Simulation summary

Within DD-PBE0 on HSE06 geometries, the C–vacancy complex (C_N–V_Al) in AlN (charge -1, spin 1/2, about Cs symmetry, nucleus: N with 4 Al at 1.88 to 1.90 Å, 2.91 Å from the atom with the most spin, mean of 2 alike) (remark: this charge is never the stable one) is found to have a ¹⁴N Fermi contact hyperfine constant of 3.37 MHz, a ¹⁴N anisotropic hyperfine constant b (A∥ = a + 2b) of 2.13 MHz, a ¹⁴N nuclear quadrupole coupling constant of -0.05 MHz and a spin density integrated over the atom's Voronoi cell of 0.036 electrons.
Ir3Cu surface alloy on Ir(111), confined to the top layer was studied in PBEsol (remark: the added element's arrangement is assumed), where its workfunction equals 5.5 eV.
Within RPBE, a single N adatom on bare β-Mo2N(001) (remark: not checked against measurements) is found to have an adsorption energy referenced to the isolated gas-phase atom (negative if bound) of -5.708 eV.
Within RPBE ΔSCF on r²SCAN+rVV10 geometries, a Hf atom (bonded to 4 F, and to W of the surface) of intact adsorbed HfF4 on pristine W(110) (areal coverage of 0.88 per square nanometer) (remark: not checked against measurements; less sure for a transition metal in a compound) is found to have a shift in Hf 4f7/2 core ionisation energy (binding energy plus adsorbate-free surface work function) relative to hafnium attached to 4 F in HfF4 gas of -4.54 eV.
An O atom (bonded to 2 In and 1 Ga; 3.38 Å from the defect) at interstitial H (charge -1; as a hydroxyl; nearest metals Ga at 2.4 Å, In at 2.7 Å, In at 2.8 Å, Ga at 3.1 Å and Zn at 3.4 Å) in amorphous mixed oxide of indium, gallium and zinc in the atomic proportions 1:3:2 was studied in LAK on r²SCAN geometries (remark: such values missed their lab check; a learned potential made the glass; metals trap two of the electrons, and in HSE06 such forms are almost never as stable as charge +1), where its C_Q(¹⁷O) equals 3.95 MHz.
Within harmonic transition-state theory on r²SCAN+rVV10//rev-vdW-DF2, the reaction Ta((CH3)3CN)(N(CH3)2)3* + H* → Ta((CH3)3CN)(N(CH3)2)2* + HN(CH3)2* on Al-terminated Al3Ta(110) (remark: the same calculation in rev-vdW-DF2 missed its lab check on barriers) is found to have a 200 °C forward rate constant per site at unit coverages, log10(k/s⁻¹) of 1.9, a 300 °C forward rate constant per site at unit coverages, log10(k/s⁻¹) of 4.1, a 400 °C forward rate constant per site at unit coverages, log10(k/s⁻¹) of 5.7 and a log₁₀(k_−1/s⁻¹), reverse step, per site with θ = 1 for each reacting adsorbate, T = 300 °C of -2.6.
Within r²SCAN-D4//ωB97X-D3(BJ), the gas-phase dissociative ionization e⁻ + CFI3 → CI3 + F⁺ + 2 e⁻ is found to have a reaction threshold energy from thermochemistry at 0 K of 21.64 eV.
Within transition-state theory on HSE06-D3(BJ)//r²SCAN+rVV10, the reaction Cl* + H* → HCl(g) (recombinative desorption) at neighbouring atoms of two dimers in one row (Si-Cl and Si-H) on H-passivated Si(001)-2×1, except at the reaction site, with a single subsurface Sn atom just below that site (surface cell area 2.36 nm²) (remark: r2SCAN+rVV10 missed its lab check on barriers; a lower path may exist; the products lie above the transition state) is found to have a log10 of the rate constant in s⁻¹ at 400 °C of -7.7, a log10 of the rate constant in s⁻¹ at 600 °C of -2.7, a log10 of the rate constant in s⁻¹ at 800 °C of 0.4 and a log10 of the rate constant in s⁻¹ at 1000 °C of 2.6.
Within CCSD(T)//ωB97X-D3(BJ), gas-phase dissociative attachment (e + CF3CH2OH → CH2OH + CF3⁻) (parent molecule: 2,2,2-trifluoroethanol) (remark: not checked against measurements) is found to have a reaction threshold energy from thermochemistry at 0 K of 2.35 eV.
Within rev-vdW-DF2, amidinate ligand loss from Al(N(CH3)2)2(Me-amd)* to give Al(N(CH3)2)2* and Me-amd* on Al/Ir-terminated IrAl(110) (Me-amd: N,N'-dimethylacetamidinate) (remark: this method puts whole depositions too far uphill) is found to have a reaction energy with each species adsorbed separately of -0.38 eV.
Within HSE06-D3(BJ)//r²SCAN+rVV10, the reaction HfCl2* + 2 F* → Hf vacancy + HfF2Cl2(g) at a top Hf atom (originally bonded to already come out onto the surface, 6.3 Å from its site, and has 6 F) on fluorinated (-111)-oriented slab of monoclinic HfO2 with 18.3 × 10¹⁴ fluorine atoms per cm² (rebuilt surface structure, A_cell = 1.31 nm²) (remark: not checked against measurements; the surface has many rebuilt forms, and lower ones may exist; the surface is metastable, as it has a lower form) is found to have an etch product desorption energy of 2.61 eV.
Within r²SCAN+rVV10, tetragonal (P42/nmc) Hf0.5Zr0.5O2 co-doped with Y on 3.12% and Ga on 3.12% of the cation sites, with compensating vacancies on 1.56% of the O sites (fully relaxed, single Hf15Zr15YGaO63 SQS) (remark: the tetragonal cell is distorted, and is tetragonal only on average) is found to have a mass density of 8.098 g cm⁻³ and an effective phonon frequency of the polar modes of 212 1/cm.
An O atom (bonded to 1 In and 2 Zn; 2.94 Å from the defect) at interstitial H (charge -1; as H on metal; nearest metals Zn at 1.7 Å, Zn at 1.9 Å, In at 2.2 Å, Zn at 2.7 Å and Ga at 3.5 Å) in amorphous mixed oxide of indium, gallium and zinc in the atomic proportions 1:1:2 was studied in LAK on r²SCAN geometries (remark: such values missed their lab check; a learned potential made the glass; usually not the lowest form at this charge), where its C_Q(¹⁷O) equals 4.41 MHz.
Within ωB97M-V/SMD//B3LYP-D4 with no outer waters, the aqueous conversion of [PbCl2(H2O)] (trigonal pyramidal, singlet) to [PbCl2(H2O)2] (seesaw, singlet) (reaction balanced with liquid water) (remark: not checked against measurements) is found to have a Gibbs energy change under standard-state conditions at 25 °C of 1.8 kJ/mol.
SrAlGe [P-6m2] (r2SCAN structure) was studied in HSE06 (remark: the lattice has imaginary phonons at 295 K in one or more functionals), where its Fermi velocity averaged over the Fermi surface equals 7.23 ×10⁵ m/s.
An O atom (bonded to 2 In and 2 Zn; 3.61 Å from the defect) at interstitial H (charge -1; as a hydroxyl; nearest metals In at 2.6 Å, Zn at 2.6 Å, Ga at 2.7 Å, Ga at 2.8 Å and In at 3.0 Å) in amorphous InGaZnO4 was studied in LAK on r²SCAN geometries (remark: such values missed their lab check; a learned potential made the glass; metals trap two of the electrons, and in HSE06 such forms are almost never as stable as charge +1; includes a lasting rearrangement of the glass), where its C_Q(¹⁷O) equals 1.56 MHz.